First-principles data

When LaLuTa2O8 in P2 is calculated with HSE, the calculated band gap is 5.58 eV.